Computed values

| Compound | Symmetry | Case | lab value | Theory | Result |
|---|---|---|---|---|---|
| Cu2CdSnTe3S | Cm | - | - | r2SCAN+rVV10 | LTC in the direction of easiest heat flow at room temperature from the phonon Boltzmann equation at the r2SCAN level 4.41 W m⁻¹ K⁻¹ |
| CuInSTe | #24 | - | - | r2SCAN+rVV10 | LTC in the direction of easiest heat flow at room temperature from the phonon Boltzmann equation at the r2SCAN level 6.07 W m⁻¹ K⁻¹ |
| AcAlO3 | Pm-3m | temperature: 300 | - | DFT (r2SCAN) | LTC in the direction of easiest heat flow at room temperature from the phonon Boltzmann equation at the r2SCAN level 15.78 W m⁻¹ K⁻¹; average LTC at room temperature excluding isotope scattering, from r2SCAN Boltzmann transport calculations 15.79 W m⁻¹ K⁻¹; four-phonon contribution to the total scattering rate of heat-carrying phonons at room temperature (BTE, r2SCAN) 5.0 %; phonon mean free path at 50% cumulative lattice thermal conductivity at room temperature (BTE, r2SCAN) 24.8 nm; a-axis lattice thermal conductivity at room temperature (r2SCAN, phonon BTE) 15.78 W m⁻¹ K⁻¹; κ_L along b at room temperature (r2SCAN, phonon BTE) 15.78 W m⁻¹ K⁻¹ |
| AgHg2GaTe4 | I-42m | temperature: 300 | - | r2SCAN+rVV10 | LTC in the direction of easiest heat flow at room temperature from the phonon Boltzmann equation at the r2SCAN level 0.58 W m⁻¹ K⁻¹; average LTC at room temperature excluding isotope scattering, from r2SCAN Boltzmann transport calculations 0.53 W m⁻¹ K⁻¹; four-phonon contribution to the total scattering rate of heat-carrying phonons at room temperature (BTE, r2SCAN) 39.4 %; phonon mean free path at 50% cumulative lattice thermal conductivity at room temperature (BTE, r2SCAN) 8.9 nm; a-axis lattice thermal conductivity at room temperature (r2SCAN, phonon BTE) 0.58 W m⁻¹ K⁻¹; κ_L along b at room temperature (r2SCAN, phonon BTE) 0.58 W m⁻¹ K⁻¹ |
| B2O6RhSc | #148 | temperature: 300, grain: 1000 | - | DFT (r2SCAN) | LTC in the direction of easiest heat flow at room temperature from the phonon Boltzmann equation at the r2SCAN level 29.08 W m⁻¹ K⁻¹; average LTC at room temperature excluding isotope scattering, from r2SCAN Boltzmann transport calculations 26.27 W m⁻¹ K⁻¹; four-phonon contribution to the total scattering rate of heat-carrying phonons at room temperature (BTE, r2SCAN) 2.8 %; phonon mean free path at 50% cumulative lattice thermal conductivity at room temperature (BTE, r2SCAN) 71.5 nm; a-axis lattice thermal conductivity at room temperature (r2SCAN, phonon BTE) 29.08 W m⁻¹ K⁻¹; κ_L along b at room temperature (r2SCAN, phonon BTE) 29.08 W m⁻¹ K⁻¹ |
| tin dioxide (SnO2) | #61 | temperature: 300 | SnO2 (rutile, P42/mnm): thermal conductivity 55 W/(m K) (in the basal plane) | DFT (r2SCAN) | LTC in the direction of easiest heat flow at room temperature from the phonon Boltzmann equation at the r2SCAN level 20.16 W m⁻¹ K⁻¹; average LTC at room temperature excluding isotope scattering, from r2SCAN Boltzmann transport calculations 19.94 W m⁻¹ K⁻¹; four-phonon contribution to the total scattering rate of heat-carrying phonons at room temperature (BTE, r2SCAN) 2.9 %; phonon mean free path at 50% cumulative lattice thermal conductivity at room temperature (BTE, r2SCAN) 85.9 nm; a-axis lattice thermal conductivity at room temperature (r2SCAN, phonon BTE) 18.00 W m⁻¹ K⁻¹; κ_L along b at room temperature (r2SCAN, phonon BTE) 20.16 W m⁻¹ K⁻¹ |
| monazite-type yttrium phosphate | - | - | - | DFT (r2SCAN) | LTC in the direction of easiest heat flow at room temperature from the phonon Boltzmann equation at the r2SCAN level 3.94 W m⁻¹ K⁻¹ |
| AlInRb2Sn4 | #4 | temperature: 300 | - | DFT (r2SCAN) | LTC in the direction of easiest heat flow at room temperature from the phonon Boltzmann equation at the r2SCAN level 0.99 W m⁻¹ K⁻¹; average LTC at room temperature excluding isotope scattering, from r2SCAN Boltzmann transport calculations 0.95 W m⁻¹ K⁻¹; four-phonon contribution to the total scattering rate of heat-carrying phonons at room temperature (BTE, r2SCAN) 7.4 %; phonon mean free path at 50% cumulative lattice thermal conductivity at room temperature (BTE, r2SCAN) 44.0 nm; a-axis lattice thermal conductivity at room temperature (r2SCAN, phonon BTE) 0.88 W m⁻¹ K⁻¹; κ_L along b at room temperature (r2SCAN, phonon BTE) 0.99 W m⁻¹ K⁻¹ |
| aluminum nitride (AlN) | #216 | temperature: 300, grain: 20 | AlN (P63mc): thermal conductivity 285 W/(m K) (300 K) | DFT (r2SCAN) | LTC in the direction of easiest heat flow at room temperature from the phonon Boltzmann equation at the r2SCAN level 312.65 W m⁻¹ K⁻¹; average LTC at room temperature excluding isotope scattering, from r2SCAN Boltzmann transport calculations 312.98 W m⁻¹ K⁻¹; four-phonon contribution to the total scattering rate of heat-carrying phonons at room temperature (BTE, r2SCAN) 2.0 %; phonon mean free path at 50% cumulative lattice thermal conductivity at room temperature (BTE, r2SCAN) 169.9 nm; a-axis lattice thermal conductivity at room temperature (r2SCAN, phonon BTE) 312.65 W m⁻¹ K⁻¹; κ_L along b at room temperature (r2SCAN, phonon BTE) 312.65 W m⁻¹ K⁻¹ |
| Cs2GaInTe4 | #15 | temperature: 300 | - | r2SCAN+rVV10 | LTC in the direction of easiest heat flow at room temperature from the phonon Boltzmann equation at the r2SCAN level 0.31 W m⁻¹ K⁻¹; average LTC at room temperature excluding isotope scattering, from r2SCAN Boltzmann transport calculations 0.26 W m⁻¹ K⁻¹; four-phonon contribution to the total scattering rate of heat-carrying phonons at room temperature (BTE, r2SCAN) 25.5 %; phonon mean free path at 50% cumulative lattice thermal conductivity at room temperature (BTE, r2SCAN) 8.2 nm; a-axis lattice thermal conductivity at room temperature (r2SCAN, phonon BTE) 0.29 W m⁻¹ K⁻¹; κ_L along b at room temperature (r2SCAN, phonon BTE) 0.31 W m⁻¹ K⁻¹ |
| Al5Ga3O12 | #8 | temperature: 300 | - | DFT (r2SCAN) | LTC in the direction of easiest heat flow at room temperature from the phonon Boltzmann equation at the r2SCAN level 33.70 W m⁻¹ K⁻¹; average LTC at room temperature excluding isotope scattering, from r2SCAN Boltzmann transport calculations 22.83 W m⁻¹ K⁻¹; four-phonon contribution to the total scattering rate of heat-carrying phonons at room temperature (BTE, r2SCAN) 2.8 %; phonon mean free path at 50% cumulative lattice thermal conductivity at room temperature (BTE, r2SCAN) 83.7 nm; a-axis lattice thermal conductivity at room temperature (r2SCAN, phonon BTE) 15.70 W m⁻¹ K⁻¹; κ_L along b at room temperature (r2SCAN, phonon BTE) 33.70 W m⁻¹ K⁻¹ |
| Cu2SiTe3 | Pnnm | temperature: 300 | - | DFT (r2SCAN) | LTC in the direction of easiest heat flow at room temperature from the phonon Boltzmann equation at the r2SCAN level 2.06 W m⁻¹ K⁻¹; average LTC at room temperature excluding isotope scattering, from r2SCAN Boltzmann transport calculations 1.65 W m⁻¹ K⁻¹; four-phonon contribution to the total scattering rate of heat-carrying phonons at room temperature (BTE, r2SCAN) 13.3 %; phonon mean free path at 50% cumulative lattice thermal conductivity at room temperature (BTE, r2SCAN) 53.7 nm; a-axis lattice thermal conductivity at room temperature (r2SCAN, phonon BTE) 1.37 W m⁻¹ K⁻¹; κ_L along b at room temperature (r2SCAN, phonon BTE) 1.48 W m⁻¹ K⁻¹ |